Simulation summary

Calculations on AlSc₂YN₄ (No. 5) with PBEsol yield a lattice parameter along the a axis of 6.325 Å, a b lattice parameter of 12.64 Å, a c-axis lattice parameter of 5.537 Å and an interaxial angle β in the conventional cell of 124.7 deg.
With PET-OMat-S (machine-learned potential), we obtain for CuCdMg₂Ca₂S₆ (No. 157) (remark: doubtful: the cell and its end members may not have kept one structure) an enthalpy of mixing ΔH_mix from the P6̄2m end members CaMgCuS₃ and CaMgCdS₃ of 0.818 meV/atom.
With r2SCAN, we obtain for a neutral N monovacancy in ordered Al₀.₇₅In₀.₂₅N (No. 215) (32-atom host supercell) a net spin magnetisation per cell of 1 μB and a largest local spin magnetic moment μ_spin of 0.058 μB.
With PBEsol, we obtain for a B-on-C substitution in BaCO₃ (No. 12) (16.7% B doping) a lattice parameter along the a axis of 7.405 Å, a b lattice parameter of 5.272 Å, a c-axis lattice parameter of 8.763 Å, a ⟨d⟩ from the doped site to its 3 NNs of 1.368 Å and a volume change per atom of 0.796 %.
With r2SCAN, we obtain for ZrHf₂CN₂ (No. 164) a density of states within about 0.2 eV of the Fermi energy of 0.264 states/eV per atom.
With LDA, we obtain for YTeF (No. 129) a theoretical direct gap Eg,dir of 0.745 eV.
Calculations on a neutral Be-on-P antisite in BeK₄PAs (No. 160) (28-atom host supercell) with PBE yield an average outward movement of the atoms coordinating the defect site of 0.099 Å and a maximum host-atom displacement of 0.110 Å.
Calculations on the (001) surface of NiAsSe (P213) (5.9 Å film) with PBE yield a workfunction of 4.82 eV.
With PBE, we obtain for a neutral C interstitial in TaMoN2 (P-3m1) (32-atom cell) a density of states within about 0.4 eV of the Fermi energy of 0.409 states/eV per atom.
Calculations on the (11-20) surface of ZrNbN2 (P-6m2) (9.2 Å film) with LDA (remark: doubtful: it includes the strain energy of another functional's geometry) yield a γ_surf of 2.84 J m-2.
With SCAN, we obtain for ordered Hf₀.₇₅Zr₀.₁₂₅Ti₀.₁₂₅N (No. 225) (remark: doubtful: it includes the strain energy of another functional's geometry) a ΔEf of -1.96 eV per atom.
Calculations on a (101̄0) surface slab of Al (≈7-Å-thick layer) with RPBE yield a workfunction of 3.92 eV.
Calculations on a (010) slab of SnGe₂Te₃ (No. 8) (film 6.5 angstroms in thickness) with r2SCAN yield an electron affinity χ of 4.34 eV.
With LDA, we obtain for Sr substituting for Mg in CaMg3O8 (R-3) (1 in 12) (remark: doubtful) a substitution energy of 0.14 eV.
With PET-OMAD-S (machine-learned potential), we obtain for a neutral native S interstitial in lautite (CuAsS) (24-atom supercell, referenced to the pure elements) a formation energy E_f of 1.19 eV.
With PBEsol, we obtain for Si3GeN4O2 (P1) a density of 3.275 g cm⁻³, a nearest-neighbor distance averaged over all atoms of 1.684 Å, a lattice parameter along the a axis of 4.927 Å, a b lattice parameter of 5.303 Å, a c-axis lattice parameter of 5.316 Å and an average nearest-neighbor distance around Ge (CN = 4) of 1.811 Å.